Computed values

Formula	Space group	System	Method	Distance between the slab's top and bottom atomic planes, not counting H [Å]	Minimum pair distance r_min (H atoms omitted) [Å]
Sn	Ia-3	(110) surface, 8.4 Å film, hydrogen-capped	DFT-PBEsol	7.992	2.786
rhombohedral Sn2GeSi	R3m	(11-20) surface plane, 4.2-Å-thick slab passivated with hydrogen	DFT-PBEsol	2.295	2.398
SiGe	Cm	(010) surface, 7.9 Å film, hydrogen-capped	DFT-PBEsol	5.891	2.341
hexagonal SnGe	P63mc	(10-10) surface plane, 3.7-Å-thick slab passivated with hydrogen	DFT (LDA)	1.178	2.590
trigonal GeSi5	P3m1	(11-20) surface plane, 5.8-Å-thick slab passivated with hydrogen	DFT-PBEsol	3.891	2.338
rhombohedral Si2GeSn	R3m	(11-20) surface plane, 6.1-Å-thick slab passivated with hydrogen	DFT-PBEsol	4.288	2.359
orthorhombic SnSi	Pmma	(100) surface plane, 8.5-Å-thick slab passivated with hydrogen	DFT-PBEsol	6.655	2.353
R8 Si	R-3	(10-11) surface, 19.6 Å film, hydrogen-capped	DFT-PBEsol	18.60	2.323
SnSi2	I41/amd	(100) surface, 8.2 Å film, hydrogen-capped	DFT-PBEsol	6.244	2.337
β-silicon carbide	-	(110) surface plane, 6.2-Å-thick slab passivated with hydrogen	DFT-PBEsol	4.608	1.871
cubic germanium	Ia-3	(110) surface plane, 7.4-Å-thick slab passivated with hydrogen	DFT-r2SCAN	7.023	2.394
monoclinic GeSi2	C2/c	(001) surface plane, 9.7-Å-thick slab passivated with hydrogen	DFT-PBE	7.216	2.352
cubic carbon	Fd-3m	(111) surface plane, 10.3-Å-thick slab passivated with hydrogen	DFT-PBEsol	8.683	1.529
rhombohedral SiGe3	R3m	(11-20) surface plane, 6.0-Å-thick slab passivated with hydrogen	DFT-PBE	3.991	2.412
monoclinic SnGe2	C2/m	(001) surface plane, 10.8-Å-thick slab passivated with hydrogen	DFT-PBEsol	10.34	2.452
monoclinic SnGeSi	C2/m	(100) surface plane, 12.4-Å-thick slab passivated with hydrogen	DFT-PBEsol	10.23	2.354
tetragonal SnSiGe2	I-42d	(110) surface plane, 6.2-Å-thick slab passivated with hydrogen	DFT-PBEsol	4.281	2.384
SnSi5	P3m1	(11-20) surface, 4.0 Å film, hydrogen-capped	DFT-PBE	2.178	2.350
orthorhombic SnSi2Ge3	Imm2	(010) surface plane, 12.1-Å-thick slab passivated with hydrogen	DFT-PBEsol	10.29	2.391
rhombohedral GeSi3	R3m	(11-20) surface plane, 11.6-Å-thick slab passivated with hydrogen	DFT-r2SCAN	9.739	2.342